Calculated properties

- low-density amorphous structure of InGaZnO4 at 4.75 grams per cubic centimetre, In atom (neighbours O at 2.08, 2.15, 2.17, 2.35 and 2.46 Å; nearest metal Ga at 2.96 Å; 2.09 Å from the defect) with the most spin in its sphere at an O vacancy (charge +1; the missing O was bonded to 2 In, 1 Ga and 1 Zn; nearest metals Ga at 2.1 Å, In at 2.1 Å, Zn at 2.6 Å, In at 2.6 Å and Zn at 3.5 Å): LAK on r2SCAN geometries (remark: not checked against measurements; a learned potential made the glass; the isotropic part lacks core polarization; this form is never the stable one in HSE06) Fermi contact term for ¹¹⁵In 1920 MHz, smallest-magnitude principal value of the ¹¹⁵In hyperfine tensor 1872 MHz, principal hyperfine parameter Aii of ¹¹⁵In (second largest in magnitude) 1875 MHz, largest-magnitude principal value of the ¹¹⁵In hyperfine tensor 2012 MHz